| formula | space group | method | electron DOS mass mde [m_0] | effective density of states in the conduction band at room temperature [per cm³] | energy distance to the next-lowest conduction band with the same spin orientation [eV] | effective hole mass [m_0] | valence band DOS mass [m_0] | valence-band effective DOS at room temperature [per cm³] |
|---|---|---|---|---|---|---|---|---|
| trigonal cesium thallium molybdenum chloride (CsTlMoCl₆) | P312 | r2SCAN+U+rVV10 | 6.8 | 4.4e+20 | 1.38 | 2.2 | 4.7 | 2.5e+20 |